Calculations on Cu<sub>3</sub>GaTe<sub>4</sub> (space group R3m, No. 160) with r2SCAN+rVV10 yield a band centre from the Fermi level (filled shells, Te 5s) of -11.54 eV, an electrons per atom (filled shells, Te 5p) of 4.5 and a band centre from the Fermi level (filled shells, Te 5p) of -3.11 eV.

Calculations on InIr<sub>4</sub>Te<sub>8</sub> (space group F-43m, No. 216) with r2SCAN+rVV10 yield a band centre from the Fermi level (filled shells, Te 5s) of -11.64 eV, an electrons per atom (filled shells, Te 5p) of 4.1 and a band centre from the Fermi level (filled shells, Te 5p) of -3.41 eV.

Calculations on Y<sub>4</sub>As<sub>3</sub>Te (space group P6<sub>3</sub>/mmc, No. 194) with r2SCAN+rVV10 yield a band centre from the Fermi level (filled shells, Te 5s) of -12.44 eV, an electrons per atom (filled shells, Te 5p) of 4.6 and a band centre from the Fermi level (filled shells, Te 5p) of -4.07 eV.

With DFT-r2SCAN, we obtain for UAsS (space group P4/nmm) a band centre from the Fermi level (filled shells, As 4p) of -3.34 eV, an electrons per atom (filled shells, S 3p) of 4.4 and a band centre from the Fermi level (filled shells, S 3p) of -4.09 eV.

With DFT-r2SCAN, we obtain for Y<sub>7</sub>Sn<sub>3</sub>C<sub>2</sub> (space group I4/mmm, No. 139) a band centre from the Fermi level (filled shells, C 2p) of -2.53 eV.

Calculations on GaCr<sub>2</sub>V<sub>2</sub>Se<sub>8</sub> (space group Imm2, No. 44) with DFT-r2SCAN yield a band centre from the Fermi level (filled shells, V 3d) of -1.94 eV, an electrons per atom (filled shells, Se 4p) of 4.5 and a band centre from the Fermi level (filled shells, Se 4p) of -3.13 eV.

Calculations on Y<sub>8</sub>AsP<sub>3</sub>S<sub>4</sub> (space group R-3m, No. 166) with DFT-r2SCAN yield a band centre from the Fermi level (filled shells, P 3p) of -3.39 eV, an electrons per atom (filled shells, S 3p) of 4.7 and a band centre from the Fermi level (filled shells, S 3p) of -5.19 eV.

With r2SCAN+rVV10, we obtain for La<sub>6</sub>As<sub>2</sub>P<sub>3</sub>S (space group C2/m, No. 12) a band centre from the Fermi level (filled shells, As 4p) of -2.13 eV, an electrons per atom (filled shells, P 3p) of 3.9, a band centre from the Fermi level (filled shells, P 3p) of -2.30 eV, an electrons per atom (filled shells, S 3p) of 4.6 and a band centre from the Fermi level (filled shells, S 3p) of -4.07 eV.